DFT results

SrAg<sub>2</sub>S<sub>2</sub> (P-3m1), (0001) surface, Ag termination above S, from the bulk band edges; DFT-HSE06; E<sub>vac</sub> − E<sub>VBM</sub>: 5.4 eV
CsNbB2O6 (Pmn21), (110) surface, ending in B over 2 O, from the bulk band edges; DFT-r2SCAN; E<sub>vac</sub> − E<sub>VBM</sub>: 6.4 eV
Bi<sub>2</sub>Ga<sub>4</sub>O<sub>9</sub> (Pbam), (100) surface, Bi termination above GaO, from the bulk band edges; DFT-r2SCAN; E<sub>vac</sub> − E<sub>VBM</sub>: 5.4 eV
Mg<sub>3</sub>Hf<sub>2</sub>ZrN<sub>6</sub> (C2/m), (10-1) surface, Mg<sub>3</sub>Hf<sub>2</sub>ZrN<sub>6</sub> termination above Mg<sub>3</sub>Hf<sub>2</sub>ZrN<sub>6</sub>, from the bulk band edges; DFT-r2SCAN; E<sub>vac</sub> − E<sub>VBM</sub>: 4.3 eV
YMnAlO<sub>5</sub> (Pbam), (101) surface, half a plane of O termination above half a plane of Al, half a plane of Al, YO<sub>4</sub>, half a plane of O and 2 Mn, from the bulk band edges; r2SCAN+U; E<sub>vac</sub> − E<sub>VBM</sub>: 6.8 eV
K<sub>2</sub>PaF<sub>7</sub> (C2/c), (20-1) surface, half a plane of F termination above F, from the bulk band edges; DFT-r2SCAN; E<sub>vac</sub> − E<sub>VBM</sub>: 8.7 eV
Sr3Pt2O6 (C2/c), (010) surface, ending in Sr2O2 over Sr, from the bulk band edges; DFT-r2SCAN; E<sub>vac</sub> − E<sub>VBM</sub>: 3.3 eV
ZnSnSbP (Cc), (010) surface, Zn termination above P, from the bulk band edges; DFT-HSE06; E<sub>vac</sub> − E<sub>VBM</sub>: 5.0 eV
Ag<sub>2</sub>CdSiTe<sub>4</sub> (I-42m), (112) surface, 2 Te termination above Te, from the bulk band edges; DFT-HSE06; E<sub>vac</sub> − E<sub>VBM</sub>: 5.6 eV
wolframite-type MnWO4(011), terminated by O over Mn, from the bulk band edges; DFT-HSE06; E<sub>vac</sub> − E<sub>VBM</sub>: 6.0 eV
NaTmS<sub>2</sub> (R-3m), (10-11) surface, half a plane of Na termination above S, from the bulk band edges; DFT-r2SCAN (remark: 4f levels left out); E<sub>vac</sub> − E<sub>VBM</sub>: 5.4 eV
YAlGeO5 (Pbam), (201) surface, ending in O over O, from the bulk band edges; DFT-HSE06; E<sub>vac</sub> − E<sub>VBM</sub>: 7.8 eV
KHC<sub>2</sub>O<sub>4</sub> (P2<sub>1</sub>/c), (10-2) surface, K termination above HCO<sub>3</sub>, from the bulk band edges; DFT-HSE06; E<sub>vac</sub> − E<sub>VBM</sub>: 7.1 eV
scheelite-type ScVO4 (I41/a), (112) surface, ending in O over 2 O, from the bulk band edges; DFT-HSE06; E<sub>vac</sub> − E<sub>VBM</sub>: 8.6 eV
C16H14FeN6S4 (P-1), (011) surface, ending in S over C, H, HS, H, N, C, C2H, H, N and C4H, from the bulk band edges; r2SCAN+rVV10; E<sub>vac</sub> − E<sub>VBM</sub>: 4.5 eV
Ba<sub>2</sub>SrO<sub>3</sub> (Fddd), (102) surface, half a plane of Ba<sub>2</sub>O<sub>2</sub> termination above BaSrO<sub>2</sub>, from the bulk band edges; DFT-HSE06; E<sub>vac</sub> − E<sub>VBM</sub>: 3.9 eV
Ba<sub>2</sub>CaUO<sub>6</sub> (P2<sub>1</sub>/c), (001) surface, O termination above 2 Ba, from the bulk band edges; DFT-r2SCAN; E<sub>vac</sub> − E<sub>VBM</sub>: 4.2 eV
NaAu(CN<sub>3</sub>S<sub>2</sub>)<sub>2</sub>·3H<sub>2</sub>O (P-1), (001) surface, H termination above O, from the bulk band edges; DFT-HSE06; E<sub>vac</sub> − E<sub>VBM</sub>: 5.3 eV
BaHf(PO<sub>4</sub>)<sub>2</sub> (C2/m), (101) surface, O termination above O and 2 O, from the bulk band edges; DFT-HSE06; E<sub>vac</sub> − E<sub>VBM</sub>: 8.7 eV
Sr3ZnNb2O9 (P-3m1), (01-11) surface, ending in Sr2O2 (out of Sr3O3) over ZnNb2O6, from the bulk band edges; DFT-HSE06; E<sub>vac</sub> − E<sub>VBM</sub>: 5.0 eV
BaCu(SeO<sub>3</sub>)<sub>2</sub> (C2/c), (100) surface, O termination above Se, from the bulk band edges; DFT-HSE06; E<sub>vac</sub> − E<sub>VBM</sub>: 7.0 eV
MgHgTe<sub>2</sub> (R3m), (01-18) surface, MgTe (out of MgHgTe<sub>2</sub>) termination above MgHgTe<sub>2</sub>, from the bulk band edges; DFT-HSE06; E<sub>vac</sub> − E<sub>VBM</sub>: 5.9 eV
chromatite (CaCrO<sub>4</sub>), (101) surface, O termination above Cr, O and 2 O, from the bulk band edges; DFT-HSE06; E<sub>vac</sub> − E<sub>VBM</sub>: 9.9 eV
Bi<sub>2</sub>OS<sub>2</sub> (Cmc2<sub>1</sub>), (010) surface, S termination above Bi, from the bulk band edges; DFT-HSE06; E<sub>vac</sub> − E<sub>VBM</sub>: 5.1 eV
MgCd<sub>2</sub>S<sub>3</sub> (Cmc2<sub>1</sub>), (110) surface, MgCdS<sub>2</sub> termination above MgCdS<sub>2</sub>, from the bulk band edges; DFT-HSE06; E<sub>vac</sub> − E<sub>VBM</sub>: 6.9 eV
SrBr<sub>2</sub> (Pnma), (101) surface, half a plane of Br termination above Sr, from the bulk band edges; DFT-HSE06; E<sub>vac</sub> − E<sub>VBM</sub>: 8.2 eV
HfOS (P2<sub>1</sub>3), (111) surface, 3 S termination above 3 Hf, from the bulk band edges; DFT-r2SCAN; E<sub>vac</sub> − E<sub>VBM</sub>: 7.2 eV
ullmannite-type IrSbSe, (100) surface, SbSe termination above 2 Ir, from the bulk band edges; DFT-r2SCAN; E<sub>vac</sub> − E<sub>VBM</sub>: 5.5 eV
Cs<sub>2</sub>U<sub>2</sub>O<sub>7</sub> (C2/m), (010) surface, Cs<sub>2</sub>U<sub>2</sub>O<sub>7</sub> termination above Cs<sub>2</sub>U<sub>2</sub>O<sub>7</sub>, from the bulk band edges; DFT-r2SCAN; E<sub>vac</sub> − E<sub>VBM</sub>: 4.6 eV
VFe4AlSi2 (R-3m), (0001) surface, ending in half a plane of Fe over Si, from the bulk band edges; DFT-HSE06; E<sub>vac</sub> − E<sub>VBM</sub>: 4.4 eV
perovskite KNiF<sub>3</sub> (Pm-3m), (100) surface, NiF<sub>2</sub> termination above KF, from the bulk band edges; r2SCAN+U; E<sub>vac</sub> − E<sub>VBM</sub>: 7.4 eV
Cu<sub>2</sub>ZnSiSe<sub>3</sub>S (Cm), (11-1) surface, half a plane of Zn termination above S, from the bulk band edges; DFT-HSE06; E<sub>vac</sub> − E<sub>VBM</sub>: 5.7 eV